Calculated properties

Si in Fd-3m, in tension along [221], other stresses relaxed; r2SCAN meta-GGA; volume strain εV in tension at ε = 1%: 0.6 %; volume strain εV in tension at ε = 2.5%: 1.6 %; volume strain εV in tension at ε = 5%: 3.2 %; volume strain εV in tension at ε = 7.5%: 4.8 %; volume strain εV in tension at ε = 10%: 6.4 %; volume strain εV in tension at ε = 12.5%: 7.9 %
Ta in Im3̄m, under (112)[111̄] shear, all other stress components relaxed; r2SCAN meta-GGA; change in volume when sheared to 1.4% strain: 0.0 %; change in volume when sheared to 3.5% strain: 0.0 %; change in volume when sheared to 7% strain: 0.1 %; change in volume when sheared to 8.8% strain: 0.2 %; change in volume when sheared to 9.6% strain: 0.3 %; change in volume when sheared to 10.5% strain: 0.3 %
AlN in P63mc, wurtzite structure, in uniaxial strain normal to (0001), lateral lattice held; r2SCAN meta-GGA; volume strain εV in tension at ε = 16.5%: 16.5 %; volume strain εV in tension at ε = 18%: 18.0 %
Mo in Im3̄m, under (112)[1̄1̄1] shear, all other stress components relaxed; r2SCAN meta-GGA; change in volume when sheared to 19.2% strain: 1.3 %; change in volume when sheared to 21% strain: 1.5 %
AuAl2 in Fm-3m, fluorite-type structure, in tension along [100], other stresses relaxed; r2SCAN meta-GGA (remark: past the first instability in r2SCAN); volume strain εV in tension at ε = 32.5%: 10.4 %; volume strain εV in tension at ε = 35%: 11.5 %; volume strain εV in tension at ε = 37.5%: 12.5 %; volume strain εV in tension at ε = 40%: 13.3 %
GaN in P6₃mc, B4 structure, stretched in the [21̄1̄0] direction, other stresses relaxed to a constant 2 GPa hydrostatic tension, stress and strain as increments from the hydrostatic state; r2SCAN meta-GGA; volume strain εV in tension at ε = 1%: 0.5 %; volume strain εV in tension at ε = 2.5%: 1.3 %; volume strain εV in tension at ε = 5%: 2.5 %; volume strain εV in tension at ε = 7.5%: 3.6 %; volume strain εV in tension at ε = 10%: 4.7 %; volume strain εV in tension at ε = 12.5%: 5.7 %
NbLiO₃ in R3c, LiNbO₃-type, uniaxial compression along [0001], other stress components relaxed; r2SCAN meta-GGA (remark: past the first instability in r2SCAN); relative volume change at 27% compressive strain: -19.0 %; relative volume change at 28% compressive strain: -20.3 %; relative volume change at 28.5% compressive strain: -20.9 %; relative volume change at 29% compressive strain: -21.5 %; relative volume change at 29.5% compressive strain: -22.1 %; relative volume change at 30% compressive strain: -22.6 %
SiC in P6₃mc, 4H structure, tensile strain applied along [0001], other strain components free to relax; r2SCAN meta-GGA; volume strain εV in tension at ε = 1%: 0.8 %; volume strain εV in tension at ε = 2.5%: 2.1 %; volume strain εV in tension at ε = 5%: 4.5 %; volume strain εV in tension at ε = 7.5%: 6.7 %; volume strain εV in tension at ε = 10%: 9.1 %; volume strain εV in tension at ε = 12.5%: 11.6 %
HfO₂ in P2₁/c, baddeleyite form, lattice parameters a < b < c, monoclinic angle β = 100°, under (110)[001] shear stress only; r2SCAN meta-GGA; change in volume when sheared to 1.4% strain: -0.1 %; change in volume when sheared to 3.5% strain: -0.2 %; change in volume when sheared to 7% strain: -0.4 %; change in volume when sheared to 10.5% strain: -0.5 %; change in volume when sheared to 12.2% strain: -0.3 %; change in volume when sheared to 13.1% strain: 0.0 %
Ir in Fm3̄m, under uniaxial strain perpendicular to (100), in-plane lattice parameters fixed; r2SCAN meta-GGA; volume strain εV in tension at ε = 1.2%: 1.2 %; volume strain εV in tension at ε = 3%: 3.0 %; volume strain εV in tension at ε = 6%: 6.0 %; volume strain εV in tension at ε = 9%: 9.0 %
Ru in Fm3̄m, tensile axis ∥ [111], all other σij = 0; r2SCAN meta-GGA (remark: past the first instability in r2SCAN); volume strain εV in tension at ε = 20%: 13.7 %; volume strain εV in tension at ε = 22.5%: 15.4 %; volume strain εV in tension at ε = 25%: 16.9 %
Al in Fm3̄m, under uniaxial strain perpendicular to (100), in-plane lattice parameters fixed; r2SCAN meta-GGA; volume strain εV in tension at ε = 18%: 18.0 %; volume strain εV in tension at ε = 21%: 21.0 %
MoSi2 in I4/mmm, C11b structure, in compression along [110], other stresses relaxed; r2SCAN meta-GGA; relative volume change at 0.8% compressive strain: -0.6 %; relative volume change at 2% compressive strain: -1.5 %; relative volume change at 4% compressive strain: -2.9 %; relative volume change at 6% compressive strain: -4.2 %; relative volume change at 8% compressive strain: -5.4 %; relative volume change at 10% compressive strain: -6.5 %
AlRu in Pm3̄m, compression ∥ [110], all other σij = 0; r2SCAN meta-GGA (remark: run without spin, though a magnetic state lies lower at the highest stress; past the first instability in r2SCAN); relative volume change at 12% compressive strain: -3.2 %; relative volume change at 14% compressive strain: -2.8 %; relative volume change at 15% compressive strain: -2.5 %; relative volume change at 16% compressive strain: -1.9 %
NbN in Fm-3m, in tension along [111], other stresses relaxed; r2SCAN meta-GGA (remark: in r2SCAN the structure is unstable, or nearly so, even before it's strained); volume strain εV in tension at ε = 15%: 3.0 %; volume strain εV in tension at ε = 17.5%: 3.9 %; volume strain εV in tension at ε = 20%: 4.9 %; volume strain εV in tension at ε = 22.5%: 6.2 %; volume strain εV in tension at ε = 25%: 7.5 %; volume strain εV in tension at ε = 27.5%: 9.0 %
CoSi₂ in Fm3̄m, fluorite-type structure, under a constant hydrostatic pressure of 8 GPa, in shear on (001) along [110], other stresses relaxed, stress and strain counted from the hydrostatic state; r2SCAN meta-GGA; change in volume when sheared to 1.4% strain: 0.0 %; change in volume when sheared to 3.5% strain: 0.0 %; change in volume when sheared to 7% strain: 0.1 %; change in volume when sheared to 10.5% strain: 0.2 %